DFT results

Formula & Space group & Case & Method & Remark & Total magnetization of the cell [μ_B] & Largest on-site spin moment [μ_B] \\
\hline
In$_{3}$Ga$_{3}$P$_{2}$As$_{4}$ & P3m1 & neutral Ga monovacancy (V$_\text{Ga}$) (site 2 of 3), periodic cell with 48 atoms & r²SCAN+D3(BJ)-ATM & doubtful: the moment doesn't fit the electron count, so bands are partly filled on this k-mesh & 0.560 & 0.081 \\
In$_{7}$Te$_{10}$ & R32 & substitutional Ge impurity at the In site (Ge$_\text{In}$) (site 3 of 3), 1 out of 14 & PBEsol & doubtful & 0.455 & 0.052 \\
CuSiO$_{3}$ & Pmma & substitutional Nb impurity at the Si site (Nb$_\text{Si}$), 1 out of 8 & r²SCAN & not the ground state & 7 & 0.683 \\
RbAg3Te2 & P-3m1 & neutral Te-on-Ag antisite, 36-atom cell & r²SCAN+D4 & - & 0.949 & 0.210 \\